Calculated properties

formula & symmetry & case & method & remark & result \\
\hline
cubic TaPtAl & F4̄3m, cubic & neutral point defect v_{Al}, 24-atom cell & TASK & doubtful: the moment doesn't fit the electron count, so bands are partly filled on this k-mesh & total magnetization of the cell 1.673 μB; max. atomic spin moment ms 0.331 μB \\
tetragonal Ag₂Cu₃ & P4/nmm, tetragonal & point defect Mg_{Ag} (13-fold site), 1 in 16 & r2SCAN & - & substitutional energy -0.53 eV \\